Calculated properties

DFT (r2SCAN) gives As1 Nd1 Pd1 (space group P6<sub>3</sub>/mmc) a formation energy of -1.32 eV/atom.